1. the reaction CH3C(CH)N* + O* → CH3C(C)N* + OH* on Co(0001): rev-vdW-DF2 (remark: not checked against measurements) reaction energy (each species adsorbed separately) 0.36 eV
2. H-covered Si(001)-2×1, strained by −3.0% in its plane, reaction H* + H* → H2(g) (recombinative desorption) at the two atoms of one dimer (Si-H and Si-H), 2.22 nm² cell: RPBE//r2SCAN+rVV10 (remark: not checked against measurements) reaction energy (to the separated products) 1.79 eV, reaction energy (to the adsorbed products, before desorption) 1.81 eV, desorption energy of the gaseous product -0.02 eV
3. ionizing electron–FeCl₂(CO)₃ collision producing FeCl₂(CO)₂ + CO⁺ + 2e in the gas phase: r2SCAN-D4//ωB97X-D3(BJ) (remark: not checked against measurements; a ground state's spin is unsure) thermochemical threshold energy at 0 K 13.96 eV
4. gaseous HfCl3(OH)⁺, doublet, cation of: trichloro(hydroxo)hafnium: ωB97X-D3(BJ) shortest Hf-Cl distance (center to ligand) 2.283 Å, longest Hf-Cl distance (center to ligand) 2.414 Å, Hf-O distance 1.857 Å, smallest Cl-Hf-Cl angle 67 degrees, largest Cl-Hf-Cl angle 117 degrees, Cl-Hf-O angle 116 degrees
5. bare Pnma-NiSi(010) (shortest cell edge along b), O atom (bonded to H and C, and to Ni of the surface) of intact adsorbed CF3COOH, areal coverage of 0.89 per square nanometer: r2SCAN ΔSCF on r2SCAN+rVV10 geometries (remark: its lab check passed, but had no case like this; the thin slab distorts; the surface is metastable, as it has a lower form; at best metastable, as a reacted form is lower) core-level O 1s binding energy (from the Fermi level, calibrated to one measured line) 533.17 eV
6. anatase titanium dioxide, argon interstitial defect (Arᵢ): hybrid DFT (HSE06) (remark: the guest may have taken a host atom's site) distance from the Ar atom to its nearest neighbour, Ti (charge +2) 2.41 Å
7. C on Si's site near the interface of nitrided SiO2 on 4H-SiC(11-20), on the 4H-SiC side, 3.7 Å from interface 2, site with 4 C nearest neighbors: hybrid DFT (HSE06) (remark: one site in one model; this method missed its lab check) isotropic C-13 hyperfine coupling of the atom with the most spin (charge state +1) 70.4 MHz
8. gaseous ZrCl4(py), name: tetrachloro(pyridine)zirconium: r2SCAN-D4//ωB97X-D3(BJ) (remark: not checked against measurements) vertical ionization energy 9.65 eV, adiabatic ionization energy 9.29 eV, vertical electron affinity 1.26 eV, adiabatic electron affinity 1.66 eV, anion vertical detachment energy 2.33 eV
9. gaseous BHCl, name: chlorohydridoboron: ωB97X-D3(BJ) B-H distance 1.194 Å, B-Cl distance 1.714 Å, Cl-B-H angle 124 degrees
10. 3C-SiC in F-43m, interstitial Si, 3C polytype, charge +1, spin 1/2, about Cs symmetry, nucleus: C with 4 Si at 1.85 to 1.90 Å, 4.25 Å from the atom with the most spin, mean of 2 alike: DD-PBE0 on HSE06 geometries (remark: this charge is never the stable one; the state is in doubt) isotropic ¹³C hyperfine coupling a 32.9 MHz, axial ¹³C hyperfine coupling b (A∥ = a + 2b) 1.92 MHz, net spin on the atom (in its Voronoi cell) 0.021 electrons
11. Ru(0001) surface with a 1/4 ML p(2×2) oxygen adlayer in hcp hollow sites, Cl atom (bonded to Ru of the surface) of reacted SOCl2 (split into OS (on Ru) and 2 × Cl (on Ru)), areal coverage of 0.99 per square nanometer: r2SCAN ΔSCF on r2SCAN+rVV10 geometries (remark: other products may be lower) core-level Cl 2p3/2 binding energy (from the Fermi level, calibrated to one measured line) 196.98 eV
12. Si-doped monoclinic HfO₂ (P21/c) with 6.25% of cation sites doped and uncompensated O vacancies on 1.56% of O sites, σ = 0, single SQS configuration, Hf₃₀Si₂O₆₃: DFT (LDA) (remark: not checked against measurements) shortest edge of the pseudocubic cell 5.049 Å, middle edge of the pseudocubic cell 5.060 Å, longest edge of the pseudocubic cell 5.254 Å
13. polar orthorhombic (Pca21) HfO2 with Tm on 12.5% of the cation sites and compensating vacancies on 3.12% of the O sites, stress-free, one quasi-random Hf28Tm4O62 cell: r2SCAN+rVV10 mean static permittivity (at fixed strain) 21.9, static permittivity along the long axis a (at fixed strain) 18.9, static permittivity along b (at fixed strain) 21.9, static permittivity along the polar axis c (at fixed strain) 24.8
14. gaseous MnI(CO)5⁻, doublet, anion of: pentacarbonyliodomanganese: ωB97X-D3(BJ) Mn-I distance 3.181 Å, shortest Mn-C distance (center to ligand) 1.794 Å, longest Mn-C distance (center to ligand) 1.849 Å, smallest C-Mn-C angle 89 degrees, largest C-Mn-C angle 164 degrees, smallest C-Mn-I angle 82 degrees
15. a-InGaZnO₄ model prepared by cooling at 3 K/ps, Zn atom (bonded to 4 O; 3.39 Å from the defect) at interstitial H (charge -1; as H on metal; nearest metals Zn at 1.6 Å, In at 1.8 Å, In at 3.4 Å, In at 3.4 Å and Zn at 3.4 Å): HSE06 on r2SCAN geometries (remark: such values missed their lab check; a learned potential made the glass; usually not the lowest form at this charge; includes a lasting rearrangement of the glass; the sign means little, as η is near 1) quadrupole coupling C_Q of ⁶⁷Zn 19.5 MHz
16. gas-phase reaction Al(CH3CH(CH2)CH3)Br2 → Al(CH3)Br2 + CH3CHCH2: rev-vdW-DF2//PBE0-D3(BJ) (remark: the same calculation in ωB97M-V missed its lab check on main-group barriers) activation enthalpy at 298 K (one step) 134.1 kJ/mol
17. amorphous InGaZnO_x (In/Ga/Zn molar ratio 1/2/1), In atom (neighbours O at 2.10, 2.10, 2.11, 2.13 and 2.20 Å; nearest metal Ga at 2.98 Å; 5.59 Å from the defect) at an O vacancy holding one H (charge 0; as H on metal; the missing O was bonded to 1 In, 1 Ga and 1 Zn; nearest metals Ga at 1.8 Å, In at 2.1 Å, Zn at 2.5 Å, Ga at 2.9 Å and Zn at 3.1 Å): DFT (r2SCAN) (remark: not checked against measurements; a learned potential made the glass; it may ionize in a larger cell; this method's Ga and In couplings were 30 to 70% too small in two measured radicals; the isotropic part lacks core polarization; this form is never the stable one in HSE06) isotropic ¹¹⁵In hyperfine coupling 209 MHz, principal ¹¹⁵In hyperfine value (smallest in size) 204 MHz, principal ¹¹⁵In hyperfine value (middle in size) 205 MHz, principal ¹¹⁵In hyperfine value (largest in size) 220 MHz
18. free pair of neutral helium and tellurium atoms, lowest-energy electronic solution found: scalar-relativistic r2SCAN highest occupied orbital energy (1.4 Å apart) -5.97 eV, highest occupied orbital energy (1.5 Å apart) -5.91 eV, highest occupied orbital energy (1.6 Å apart) -5.87 eV, highest occupied orbital energy (1.8 Å apart) -5.83 eV, highest occupied orbital energy (2 Å apart) -5.39 eV, highest occupied orbital energy (2.2 Å apart) -5.39 eV
19. amorphous InGaZnO_x (In/Ga/Zn molar ratio 1/4/1), Ga atom (bonded to 4 O; to 5 O without the defect; 2.22 Å from the defect) at an O vacancy (charge +2; the missing O was bonded to 2 In and 1 Ga; nearest metals Ga at 2.2 Å, In at 2.5 Å, In at 2.6 Å, Ga at 3.1 Å and In at 3.4 Å): DFT (r2SCAN) (remark: such values missed their lab check; a learned potential made the glass) quadrupole coupling C_Q of ⁷¹Ga -7.5 MHz, field-gradient asymmetry η 0.44
20. step c-[CH(SiH₃)CHCHCHCH](ad) → c-[CH(SiH₂)CHCHCHCH](ad) + H(ad) on the Si-terminated (011) facet of MnP-structured RhSi (b < a < c): harmonic transition-state theory on r2SCAN+rVV10//rev-vdW-DF2 (remark: the same calculation in rev-vdW-DF2 missed its lab check on barriers; a pose with a barely broken bond is lower; the barrier may be too low, as DFT didn't follow the whole path; it probably has a faster way to split) log10 of the forward rate constant in s⁻¹ (200 °C) 12.1, log10 of the forward rate constant in s⁻¹ (300 °C) 12.3, log10 of the forward rate constant in s⁻¹ (400 °C) 12.5
21. a-Al₂O₃ (7.2 OH/nm²), reaction PhPO3H2 → C6H6O3P* + H* (by O-H scission; PhPO3H2 = phenylphosphonic acid), 1.11 nm² periodic slab model: ωB97M-V//r2SCAN+rVV10 (remark: r2SCAN+rVV10 missed its lab check on barriers; a lower path may exist; includes a surface proton's move; one patch of a glass that a learned potential made; other bonds change too; the slab has a lower form) activation barrier (from the adsorbed state) 0.80 eV
22. gas-phase dissociation MeSO3H⁺ → CH3SO3⁺ (rearranged) + H, parent molecule: methanesulfonic acid: ωB97M-V//ωB97X-D3(BJ) (remark: not checked against measurements) dissociation energy at 0 K 2.32 eV
23. gaseous SiHFClBr, name: bromochlorofluorosilane: binary-encounter-Bethe (BEB) theory on Hartree-Fock orbitals with an ωB97M-V threshold (remark: not checked against measurements) total electron-impact ionization cross section at 12 eV 0.0783 Å², total electron-impact ionization cross section at 15 eV 1.05 Å², total electron-impact ionization cross section at 20 eV 3.38 Å², total electron-impact ionization cross section at 30 eV 6.76 Å², total electron-impact ionization cross section at 50 eV 9.55 Å², total electron-impact ionization cross section at 70 eV 10.1 Å²
24. O₃ adsorbed on amorphous HfO₂ with 6.7 F per nm², undissociated, 0.84 molecules/nm²: r2SCAN+rVV10 (remark: not checked against measurements; the gap nearly closes, so it's sensitive to the cell and method; one small patch, and a learned potential made the glass; the surface is metastable, as it has a lower form) adsorption energy (negative if bound) -1.02 eV
25. aqueous-phase reaction SiH₂(OH)-Si(SiH₃)(GeH₃)₂ + OH⁻ (Si–Si cleavage, SiGe cluster model), 1 M etchant, +3 explicit H2O, direct reaction, no adduct formed: ωB97M-V/C-PCM//B3LYP-D4 (remark: this method missed its lab check) Gibbs energy of the reactant complex relative to the separated reactants (25 °C) -11.5 kJ/mol, Gibbs energy of the first transition state relative to the separated reactants (Si-O forms, Si-Si breaks and H transfer, 25 °C) 52.0 kJ/mol, Gibbs energy of the intermediate relative to the separated reactants (with the bond broken and a new group on the center, 25 °C) -52.6 kJ/mol, Gibbs energy of the second transition state relative to the separated reactants (H transfer, 25 °C) -25.5 kJ/mol, Gibbs energy of the product complex relative to the separated reactants (25 °C) -89.9 kJ/mol
26. HfSiO4 in I41/amd, interstitial H, charge +1, atom: O with 1 H at 1.00 Å, 1 Si at 1.71 Å and 2 Hf at 2.29 to 2.48 Å, 1.0 Å from the defect: DFT (r2SCAN) Bader charge of O (ground state) -1.47 e, change in the Bader charge of O (from the perfect crystal) 0.01 e
27. interstitial H in amorphous In-Ga-Zn oxide (In:Ga:Zn = 2:1:3), 162-atom sample no. 3, Fermi level at the conduction band minimum, against ½H2: HSE06 (relaxed in HSE06) (remark: a learned potential made the glass; not checked against measurements; includes a lasting rearrangement of the glass) formation energy at the most stable site (charge -1, as a hydroxyl beside two trapped electrons) 0.20 eV
28. gaseous TaCl4(OMe), name: tetrachloro(methoxo)tantalum: ωB97X-D3(BJ) shortest Ta-Cl distance (center to ligand) 2.281 Å, longest Ta-Cl distance (center to ligand) 2.335 Å, Ta-O distance 1.844 Å, smallest Cl-Ta-Cl angle 87 degrees, largest Cl-Ta-Cl angle 122 degrees, smallest Cl-Ta-O angle 86 degrees
29. a-SiOCN (11 at.% H, Si₄₀O₄₀N₁₈C₁₀H₁₄ supercell), one triplet O2 molecule, at one cell's bottleneck, in a ring of 8 Si, 1 C, 2 N and 5 O atoms, centred 2.12 Å from the nearest atom of the undisturbed glass, closest contact O to H 2.27 Å: PBE0-D3(BJ) on r2SCAN+rVV10 geometries (remark: not checked against measurements; the glass is a bond-switching model; the search can miss sites where the gas takes an electron or reacts) barrier to permeation (highest point of the easiest path through the glass, relative to the free gas) 0.22 eV, barrier to diffusion (highest point of the easiest path through the glass, relative to the lowest site) 0.45 eV
30. gas-phase dissociative electron attachment e⁻ + EtCOOH → C2H5⁻ + HOCO, parent molecule: propionic acid: ωB97M-V//ωB97X-D3(BJ) (remark: not checked against measurements) thermochemical threshold energy at 0 K 4.29 eV
31. reaction Mo((CH3)3CN)2(N(CH3)2)2* → Mo((CH3)3CN)(N(CH3)2)2* + (CH3)3CN* on Mo(110) precovered with 9.1 O per nm², periodic surface cell of 1.75 square nanometres: r2SCAN+rVV10//rev-vdW-DF2 (remark: the same calculation in rev-vdW-DF2 missed its lab check on clean surfaces' barriers) reverse activation barrier from the separately adsorbed products 2.79 eV, energy of the transition state relative to the gas-phase reactant -3.17 eV
32. gas-phase dissociative electron attachment e⁻ + Ti(NCO)(OMe)3 → Ti(OMe)3 + NCO⁻: r2SCAN-D4//ωB97X-D3(BJ) (remark: not checked against measurements) thermochemical threshold energy at 0 K 1.17 eV